| Crystal | Space group | System | Method | Calculated VBM–CBM gap [eV] |
|---|---|---|---|---|
| Ti6GeSi | P-6m2 | - | LDA (VWN) | 0.0 |
| V2Ni | Fmmm | (010) in-plane biaxial strain of -1% | HSE06 | 0.0 |